Simulation summary

ZnIn$_2$GeP$_4$ (I$\bar{4}$2m, No. 121)
functional: r2SCAN+rVV10
calculated band gap: 1.26 eV

KNaPtTe$_2$ (Cmc2$_1$, No. 36)
functional: r2SCAN+rVV10
calculated least direct gap: 1.62 eV

Ca$_3$V$_2$O$_8$ (Cmce, No. 64)
functional: hybrid DFT (HSE06)
remark: with a line 73% as strong at 341 cm⁻¹
frequency of the strongest Raman line in HSE06: 892 cm⁻¹

NaAuTe(11$\bar{2}$2) (P6$_3$/mmc, No. 194)
functional: DFT (r2SCAN)
surface energy: 0.24 J/m²

BaLa$_2$ZnO$_5$ (I4/mcm, No. 140)
functional: r2SCAN, Reuss's bound at 300 K
Reuss bulk modulus at 300 K by r2SCAN: 111.8 GPa

BiMg$_2$O$_4$ (Fd$\bar{3}$m, No. 227)
functional: hybrid DFT (HSE06)
calculated least direct gap: 1.29 eV

defect chalcopyrite CdAl$_2$Se$_4$ (I$\bar{4}$, No. 82)
functional: strained cells' levels (r2SCAN, without spin-orbit coupling)
holes' deformation potential: 0.8 eV

HgTi$_3$N$_2$ (P6$_3$/mmc, No. 194)
functional: DFT (r2SCAN)
shear modulus: 111 GPa
Young's modulus: 277 GPa

LaTiNbO6 (P312)
functional: DFT (r2SCAN)
net moment: 0.00 μB per atom

Ga2SiSe (I-42d)
functional: hybrid DFT (HSE06)
calculated band gap: 1.75 eV

Y5Cu2Te2 (Cmce)
functional: r2SCAN+rVV10, from the optical spectrum
plasma energy of the free electrons: 1.46 eV

BiZr$_2$O$_2$ (I4/mmm, No. 139)
functional: DFT (r2SCAN)
bulk modulus: 142 GPa